We ran GLLB-SC on Al3P2Sb (I-4m2) (biaxially strained by +2% in the (001) plane) and found that its calculated smallest direct gap is 2.151 eV. When chalcopyrite AlCuS2 (biaxially strained by -1.5% in the (110) plane) is calculated with LMBJ, the calculated smallest direct gap is 2.484 eV. As measured, unstrained AlCuS2 (chalcopyrite, I-42d) has a band gap of 3.5 eV (298 K). We ran DSH on chalcopyrite-type CuN2P (under uniaxial strain of +2.4% in the [001] direction) and found that its calculated smallest direct gap is 4.524 eV. We ran DD-r²SCANH on Bi3SbSe2Te4 (R3m) and found that its calculated smallest direct gap is 0.855 eV. When La2S3 (C2/m) is calculated with HSE, the calculated smallest direct gap is 3.000 eV. In the lab, La2S3 (γ, Th3P4-defect structure, I-43d) shows an optical gap of 2.9 eV. When ordered K0.5Na0.5ZnAs (P-3m1) is calculated with HSE, the calculated smallest direct gap is 1.284 eV. When HgCd5S3Se3 (P3m1) is calculated with LDA (VWN) (remark: doubtful: the gap is so narrow that the bands may be crossed or inverted), the calculated smallest direct gap is 0.081 eV. We ran r²SCAN+rVV10 on AuCaSbSr (F-43m) (under uniaxial strain of +0.75% in the [100] direction) and found that its calculated smallest direct gap is 0.777 eV. We ran r²SCAN+rVV10 on Bi2GeTe4 (R-3m) and found that its calculated smallest direct gap is 0.859 eV. Experiment gives Bi2GeTe4 (R-3m) a band gap of 0.2 eV (0 K). We ran GW (G0W0 from r²SCAN) on ordered Sc0.6Al0.4N (R-3m) (biaxially strained by +2% in the (0001) plane) and found that its calculated smallest direct gap is 2.937 eV. When In2Ga3Sb5 (I-4m2) is calculated with r²SCAN (remark: doubtful: the gap is so narrow that the bands may be crossed or inverted), the calculated smallest direct gap is 0.120 eV. In the lab, Ga0.6In0.4Sb (alloy, F-43m) shows a band gap of 0.4 eV (polycrystal, 300 K, electrical and optical). We ran DFT-LDA on Cl6CsMgSb (P312) and found that its calculated smallest direct gap is 3.440 eV.